Simulation summary

RPBE//rev-vdW-DF2 run on reaction Al(EtCp)Cl2* → AlCl2* + (EtCp)* on Al-terminated NiAl(100) (remark: this method puts whole depositions too far uphill; an adsorbate's ring lies on the surface, and has nearly left its metal) finished: reaction energy for separately adsorbed reactants and products = -0.63 eV
RPBE//r2SCAN+rVV10 run on bare TiN(100), reaction AlMe2* → AlMe* + Me* (further dissociation; following AlMe3 → AlMe2* + Me*; the grafted Al is bonded to one N of the surface), 1.16 nm² cell (remark: not checked against measurements; its electronic state is in doubt) finished: ΔE_rxn = 0.99 eV